Simulation summary

We ran r2SCAN meta-GGA on TaTe$_{4}$ (P4/mcc, no. 124) and found that its elastic tensor component C$_{44}$ is 14.55 GPa, its Poisson's ratio from the Hill-averaged bulk and shear moduli is 0.243, its aggregate compressional wave velocity V$_{P}$ is 3.037 km/s, its transverse acoustic velocity v$_{T}$ in polycrystalline form is 1.769 km/s and its Debye temperature Θ$_{D}$ from the average sound velocity is 187.7 K.

When GeSi$_{3}$ (P$\bar{4}$m2, no. 115) is calculated with PET-MAD-S 1.6 (machine-learned potential), the elastic tensor component C$_{44}$ is 64.20 GPa.

We ran PET-OMat-S (machine-learned potential) on ZrSiC2 (P3m1) and found that its elastic tensor component C$_{44}$ is 14.97 GPa and its Poisson's ratio from the Hill-averaged bulk and shear moduli is 0.360.

When MgZn2N2 (P-3m1) is calculated with PET-OMAD-S (machine-learned potential), the elastic tensor component C$_{44}$ is 73.86 GPa, the Poisson's ratio from the Hill-averaged bulk and shear moduli is 0.308, the aggregate compressional wave velocity V$_{P}$ is 6.231 km/s, the transverse acoustic velocity v$_{T}$ in polycrystalline form is 3.284 km/s and the Debye temperature Θ$_{D}$ from the average sound velocity is 494.9 K.